DFT results

Q: What does r2SCAN give for CsCuK4O2Se in P4/mmm (uniaxial strain ∥ [001]: +0.75%)?
A: The a-axis lattice constant is 5.293 Å, the c is 9.383 Å, the crystal density is 2.930 g/cc, the average nearest-neighbor distance ⟨dNN⟩ is 2.512 Å, the minimum first-shell distance around Cs is 2.908 Å and the longest Cs–X distance (X = first-shell neighbor) is 2.908 Å.

Q: What does HSE06 give for Cs3FrI4 in Cmmm (remark: doubtful)?
A: The harmonic mean of the directional hole effective masses is 1.306 mₑ.

Q: What does PET-OMat-S (machine-learned potential) give for Ir2TiWY in I-4m2?
A: The lowest zone-centre optic mode frequency (negative when imaginary) is 107.5 cm^-1.

Task: estimate the r2SCAN result for RbLiCl2 in P4/nmm (+2.4% uniaxial strain along [001]).
Answer: average lateral strain -0.208 %

Q: What does r2SCAN give for Al3CuMoNb in R3m?
A: The electronic DOS in a window of about ±0.2 eV centered on the Fermi energy is 0.300 states/eV per atom.

Q: What does PBEsol give for GeSSeSn in R3m (external pressure of 0.5 GPa) (remark: doubtful: the k-points may have missed a band edge, or a crossing of bands)?
A: The computed smallest direct gap is 0.386 eV.

Q: What does PET-OMat-S (machine-learned potential) give for Ni3PtTa6 in Amm2?
A: The volume is 15.8 Å3/atom.

Q: What does HISS give for Al5AuZr in P4/mmm?
A: The computed energy band gap is 0.00 eV.